Within derived from HSE06, and from the study of self-trapping (r2SCAN, with the carrier's self-interaction removed), with any spin-orbit correction, zinc orthostannate [P4₁22, #91] is found to have a calculated band gap (including any spin-orbit correction) minus the self-trapped hole level depth of 2.20 eV.